Computed values

Crystal; Space group; Case; Method; Result
BaSr11Al4O16F4; P422, tetragonal; -; DFT-r2SCAN; "bandgap pressure coefficient αP 90.9 meV/GPa; calculated band-gap deformation potential dE_g/d ln V -9.06 eV; K 99.6 GPa"
ScCuGe; P-62m; -; DFT-r2SCAN; "C11 198 GPa; C12 56.9 GPa; C13 77.7 GPa; C33 208 GPa; C44 90.5 GPa"
TiCoB; P-62m, hexagonal; -; DFT-r2SCAN; "Re εr at 633 nm wavelength 11; imaginary part of the dielectric constant at a wavelength of 633 nm 24"
Ta4VGe3; I4/mcm, tetragonal; -; DFT-r2SCAN; "log-log slope of magnetic moment versus volume 9.03; K 201 GPa"
TaNbFe2Sb2; Pm, monoclinic; -; DFT-r2SCAN; "effective electron mass along c* 0.33 m0; electron effective mass along [010] 0.41 m0; electron mass parallel to the a-axis 0.42 m0"
LaCu2Al10; Fmmm, orthorhombic; -; DFT-r2SCAN; "Re εr at 633 nm wavelength -24; imaginary part of the dielectric constant at a wavelength of 633 nm 29"
Ni2CuZn; P4/mmm, tetragonal; -; DFT-r2SCAN; "unscreened plasma frequency 4.68 eV; root-mean-square Fermi velocity 6.22 ×10⁵ m/s; product of electrical resistivity ρ and carrier mean free path λ 14.1 ×10⁻¹⁶ Ω m²; smallest principal plasma frequency 4.64 eV; largest intraband plasma frequency 4.75 eV; product of resistivity and electron mean free path along the most favourable axis 13.6 ×10⁻¹⁶ Ω m²"
PdAu; P2/m; -; DFT-r2SCAN; "interband imaginary permittivity ε″ at 0.5 eV 41; interband imaginary permittivity ε″ at 0.75 eV 35; interband imaginary permittivity ε″ at 1 eV 35; interband imaginary permittivity ε″ at 1.25 eV 27; interband imaginary permittivity ε″ at 1.5 eV 22; interband imaginary permittivity ε″ at 2 eV 17"
C12H10MnN2O6; C2/c, monoclinic; -; r2SCAN+rVV10 shifted to the HSE06 gap; "long-wavelength refractive index 1.82; ε_inf 3.32; 589 nm refractive index 1.89; long-wavelength birefringence 0.350; double refraction for 589 nm light 0.411; Abbe number 13"
BaY4Au5; P4/mmm, tetragonal; -; DFT-r2SCAN; "reflectivity at 450 nm 33 %; reflectivity at 550 nm 37 %; reflectivity at 633 nm 50 %; reflectivity at 650 nm 53 %"
(NH4)2Ni(H2P2O7)2·2H2O; P-1, triclinic; -; DFT-HSE06; magnitude of the largest Ni magnetic moment within atomic spheres 1.75 Bohr magnetons
Ag5Cu3F12; P-62m, hexagonal; -; DFT-r2SCAN; "volume magnetization μ0M 0.18 T; spin polarization of the density of states at the Fermi level -100 %"
HgIn2Se3S; P1, triclinic; -; r2SCAN+rVV10; "average Bader volume per Hg atom 26.1 Å3; average Bader volume per In atom 20.5 Å3; average Bader volume per Se atom 32.6 Å3; average Bader volume per S atom 29.8 Å3"
NaAgSnI4; Imma, orthorhombic; 119Sn Mössbauer spectrum; r2SCAN+rVV10; "tin isomer shift referenced to SnO2 or CaSnO3 4.06 mm/s; nuclear quadrupole splitting of Sn 0.26 mm/s; electric field gradient (EFG) Vzz at tin nuclei -3.08 ×10²¹ V/m²; ηQ(Sn) 0.35"
Hf2InB; R-3m, rhombohedral; -; DFT-r2SCAN; ⟨ε2^inter⟩ (800–2500 nm) 21
KLiCu2Se2; P-3m1, trigonal; -; DFT-r2SCAN; "electric field gradient (EFG) Vzz at selenium nuclei -9.08 ×10²¹ V/m²; ηQ(Se) 0.00"
Ba4PtI3; P2/c, monoclinic; -; r2SCAN+rVV10; N(EF) with SOC 0.16 per eV per atom
Mg2IrCu3; R-3m, rhombohedral; -; DFT-r2SCAN; "minimum Cu–Cu interatomic distance 2.41 Å; shortest Ir–Cu distance 2.57 Å; shortest Mg–Ir distance 2.83 Å"
Heusler Ru2CrSn; -; -; DFT-r2SCAN; "4d-projected electron count per Ru site in the occupied bands 7.5; mean energy of the filled ruthenium 4d states measured from the Fermi level -2.76 eV; 3d-projected electron count per Cr site in the occupied bands 4.8; mean energy of the filled chromium 3d states measured from the Fermi level -2.36 eV; 5s-projected electron count per Sn site in the occupied bands 1.2; mean energy of the filled tin 5s states measured from the Fermi level -8.78 eV"
Sr2PdRhN2; Pmmm, orthorhombic; -; DFT-r2SCAN; "shortest Rh–N distance 1.88 Å; shortest Pd–N distance 1.94 Å; shortest Sr–N distance 2.68 Å"
CsRhUS3; Cmcm, orthorhombic; -; DFT-HSE06; calculated electronic band gap 0.00 eV
InSbS; Cm; -; r2SCAN+rVV10; "DOS-weighted average of E − E_VBM over occupied Sb 5p states -2.54 eV; 3p-projected electron count per S site in the occupied bands 4.7; DOS-weighted average of E − E_VBM over occupied S 3p states -2.70 eV"
Nb4Pd; Fmmm, orthorhombic; -; DFT-r2SCAN; formation energy from the elements -0.13 eV per atom
PtIn4; I4/mmm, tetragonal; -; DFT-r2SCAN; worst-axis ρ0λ 11.3 ×10⁻¹⁶ Ω m²